Calculations on the V_La^0 defect (site 2 of 2) in monoclinic La6 P5 S1 in C2/m, no. 12 (calculated in a cell of 36 atoms) with DFT (r2SCAN) yield a mean outward NN displacement Δr around the defect of 0.154 Å and a largest displacement of a host atom of 0.173 Å.
With DFT (r2SCAN), we obtain for the Sb_Cd^0 defect in tetragonal Cd1 Sb2 in I4122, no. 98 (calculated in a cell of 24 atoms) a mean outward NN displacement Δr around the defect of 0.118 Å and a largest displacement of a host atom of 0.165 Å.
Calculations on the Co_Sn^0 defect in tetragonal Co1 Fe2 N1 Sn1 in P4/mmm, no. 123 (calculated in a cell of 30 atoms) with DFT (PBEsol) yield a mean outward NN displacement Δr around the defect of -0.093 Å and a largest displacement of a host atom of 0.111 Å.
With DFT (r2SCAN), we obtain for the V_W^0 defect (site 3 of 3) in triclinic Mo1 N3 W2 in P1, no. 1 (calculated in a cell of 36 atoms) a mean outward NN displacement Δr around the defect of 0.079 Å and a largest displacement of a host atom of 0.124 Å.